Simulation summary

According to r²SCAN+rVV10, Fr2ZnSe2 [Ibam] has a formation energy of -1.20 eV per atom. At the DFT (r2SCAN) level, LaBiCu2O2Se2 [P4mm] shows a formation energy of -1.47 eV per atom. According to DFT (r2SCAN), Sr2Sn3 [P4/mbm] has a formation energy of -0.63 eV per atom. At the r²SCAN+U+rVV10 level, K2AgCuCl6 [C2/m] shows a formation energy of -1.29 eV per atom. According to r²SCAN+rVV10, (NH4)2NbCl6 [Fm-3m] has a formation energy of -0.99 eV per atom. According to DFT (r2SCAN), K2SrF6 [P-1] has a formation energy of -2.70 eV per atom. At the DFT (r2SCAN) level, ScRu2In [P4/mmm] shows a formation energy of -0.35 eV per atom. In the lab, CuAl2O4 (Fd-3m) shows a formation enthalpy of -1823 kJ/mol, or -2.6984 eV/atom (298 K). At the DFT (r2SCAN) level, copper aluminate spinel shows a formation energy of -2.51 eV per atom. According to DFT (r2SCAN), V4GaGe [P4/mmm] has a formation energy of -0.31 eV per atom. At the DFT (r2SCAN) level, ordered Hf0.25Ti0.75 [Cmcm] shows a formation energy of 0.05 eV per atom. According to DFT (r2SCAN), FeAl2Se3S [P1] has a formation energy of -0.88 eV per atom. According to DFT (r2SCAN), NaMg4As3 [R-3m] has a formation energy of -0.77 eV per atom.